Formula & Case & Theory & Remark & Result \\
\hline
Si dangling bond (backed by three O) with added SH near the interface of SiO2 on Si0.75Ge0.25(001) strained to Si & 3.6 angstroms inside the SiO2 (amorphous) from interface 2 & HISS & one site in one model; the site was built around H, so may be tight; a lower structure may be missing; its depth differs with its charge; not checked against measurements & free-radical SH binding energy (positive for binding), total charge 0 unchanged 4.01 eV; energy released on binding a free SH radical, E_F at the VBM of Si0.75Ge0.25 4.00 eV; SH binding energy vs. the free radical, positive when bound, E_F at Si0.75Ge0.25 mid-gap 4.01 eV; SH removal energy to a free SH radical with E_F at the Si0.75Ge0.25 conduction-band minimum 4.01 eV \\
Si dangling bond (backed by three O) with added SH near the interface of SiO2 on Si(110) & 4.3 angstroms inside the SiO2 (amorphous) from interface 2 & HSE06 & one site in one model; the site was built around H, so may be tight; a lower structure may be missing; not checked against measurements & free-radical SH binding energy (positive for binding), total charge 0 unchanged 3.63 eV; SH binding energy (positive = bound), free-radical reference, Fermi level at the top of the Si valence band 2.78 eV; passivation energy relative to a free SH radical (positive for binding), mid-gap Fermi level in Si 3.34 eV; SH binding energy vs. the free radical, positive when bound, E_F at the Si CBM 3.63 eV \\